Simulation summary

Within LAK on r2SCAN geometries, an O atom (bonded to 1 In, 2 Ga and 1 Zn; 3.68 Å from the defect) at interstitial H (charge -1; as a hydroxyl; nearest metals Ga at 2.4 Å, Ga at 2.5 Å, Zn at 2.5 Å, Zn at 2.7 Å and In at 2.9 Å) in reduced-density amorphous InGaZnO4 (ρ = 5.53 g cm⁻³) (remark: such values missed their lab check; a learned potential made the glass; metals trap two of the electrons, and in HSE06 such forms are almost never as stable as charge +1; includes a lasting rearrangement of the glass) is found to have a ¹⁷O quadrupolar coupling constant C_Q of 1.84 MHz.